Simulation summary

Si–Si bond cleavage by aqueous HF2⁻ at the (100)-like SiHF-Si edge site of the H-terminated Si10 cage cluster, microsolvated by 3 extra waters, 1 mol/L etchant, associative route by LC-ωPBE-D3(BJ)/SMD//B3LYP-D4 (remark: this method missed its lab check; no saddle was found, so a constrained structure stands in for it) -> Gibbs energy of the first transition state relative to the separated reactants (Si-F forms, 25 °C) 40.7 kJ/mol
hydroxylated monoclinic HfO2 (-111) facet with 2.3 terminal OH and 2.3 μ-OH groups per nm², F atom (bonded to Hf; one of 2 alike) of intact adsorbed HfF4, coverage = 0.76/nm2 by PBEsol ΔSCF on r²SCAN+rVV10 geometries (remark: its lab check passed, but had no case like this) -> core-level F 1s binding energy (from the vacuum level of the adsorbate-free surface, calibrated to one measured line) 689.36 eV
Nb6Zn7 in No. 166, r2SCAN-relaxed structure by DFT-HSE06 -> product ρλ of resistivity and mean free path (constant mean free path, along a) 42.1 ×10⁻¹⁶ Ω m², product ρλ of resistivity and mean free path (constant mean free path, along c) 24.2 ×10⁻¹⁶ Ω m², product ρλ of resistivity and mean free path (constant mean free path, from the conductivity's mean over directions) 33.8 ×10⁻¹⁶ Ω m²
clean (0001) surface of ruthenium, reaction Hf(NMe2)4 → C8H23HfN4* + H* (by C-H scission; Hf(NMe2)4 = tetrakis(dimethylamido)hafnium) at a full inhibitor layer of 1,2,4-triazole (bound by triazole → C2H3N3*; 3.8 per nm²), less one molecule per cell,, simulation cell cross-section 1.57 nm² by rev-vdW-DF2//r²SCAN+rVV10 (remark: not checked against measurements) -> reaction energy (from the separated reactants to the adsorbed products) -1.18 eV